{"formula": "gaseous CoCp(OH2)⁺", "case": "quartet, cation of: aqua(cyclopentadienyl)cobalt", "xc": "B2GP-PLYP-D3(BJ)//ωB97X-D3(BJ)", "remark": "the doublet is spin-contaminated, so the true gap may differ much", "electronic energy of the doublet relative to the quartet [eV]": 0.67}